Calculated properties

Calculations on BiSbS2Te in No. 8 with r2SCAN+D3(BJ) (remark: doubtful: the cell and its end members may not have kept one structure) yield an enthalpy of mixing ΔH_mix from the R3m end members Bi2S2Te and Sb2S2Te of -0.325 meV atom⁻¹.
Calculations on Bi3SbS4Te2 in No. 8 with PET-OMAD-S+D3(BJ) (machine-learned potential) (remark: doubtful: the cell and its end members may not have kept one structure) yield an enthalpy of mixing ΔH_mix from the R3m end members Bi2S2Te and Sb2S2Te of -6.215 meV atom⁻¹.